First-principles data

[HSE06 on r2SCAN geometries] Si0.5Ge0.5(100)-(2×1), with one H on each dimer atom, then modified (added O: 13.1 per nm²), recoil ejection of SiO from the surface, kick along the outward normal to the group SiO as a whole with ligands that it shared with its neighbours, which has 3 Si-O and 1 O-Si bonds to the surface and whose Si lies 4.83 Å below the highest atom, 1.22 nm² cell at 0 K (remark: not checked against measurements): frozen-geometry removal energy E_rem of neutral SiO = 16.39 eV
[ωB97X-D3(BJ)] pre-reactive complex in the gas-phase reaction of SnCl4 with CH3CH(CH3)OH forming Sn(CH3CH(CH3)O)Cl3 and HCl, spin-zero state: ΔS with respect to the free reactants at 298 K and 1 bar = -155.0 J/(mol K), Σq_Hirshfeld (atoms of reactant 1) = -0.20 e